DFT results

PET-OMat-S (machine-learned potential) predicts that TaNbP2 (space group C2) has a ΔH$_{f}$ of -0.95 eV/atom.

DFT (LDA) gives In$_{6}$PAs$_{5}$ (space group Cm) (remark: doubtful: it includes the strain energy of another functional's geometry) a ΔH$_{f}$ of -0.20 eV/atom.

PW91 predicts that RbCr$_{2}$O$_{6}$ (space group Fd$\bar{3}$m) (remark: doubtful: it includes the strain energy of another functional's geometry) has a ΔH$_{f}$ of -1.64 eV/atom.

Experimentally, Sr3P2O8 (R-3m) has a formation enthalpy of -987.3 kcal/mol (298 K). DFT (LDA) predicts that α-Sr$_{3}$P$_{2}$O$_{8}$ (space group R$\bar{3}$m) has a ΔH$_{f}$ of -3.34 eV/atom.

DFT-PBEsol predicts that PtCoCu$_{2}$ (space group R3m) has a ΔH$_{f}$ of 0.04 eV/atom.

PET-OMat-S (machine-learned potential) predicts that Ta2NbGe6 (space group C222) has a ΔH$_{f}$ of -0.27 eV/atom.

DFT-PBE gives ZnFe$_{2}$Se$_{4}$ (space group Fd$\bar{3}$m) a ΔH$_{f}$ of -0.29 eV/atom.

SevenNet-l3i5 (machine-learned potential) predicts that GaB$_{3}$N$_{3}$P (space group P3m1) (remark: doubtful: it includes the strain energy of another functional's geometry) has a ΔH$_{f}$ of 0.09 eV/atom.

MACE-MPA-0 (machine-learned potential) gives Sr$_{2}$BiNbO$_{6}$ (space group Amm2) a ΔH$_{f}$ of -2.53 eV/atom.

DFT (r2SCAN) predicts that CuFe$_{2}$Se$_{4}$ (space group Fd$\bar{3}$m) (remark: doubtful: it includes the strain energy of another functional's geometry) has a ΔH$_{f}$ of -0.20 eV/atom.

DFT-PBE gives BaHfSb$_{2}$S$_{2}$ (space group P4mm) a ΔH$_{f}$ of -0.97 eV/atom.

In experiments on SiO2 (P3121), the formation enthalpy is -910.94 kJ/mol, or -3.1471 eV/atom (alpha quartz). SevenNet-l3i5 (machine-learned potential) predicts that α-quartz SiO2 (space group P3121) has a ΔH$_{f}$ of -2.79 eV/atom.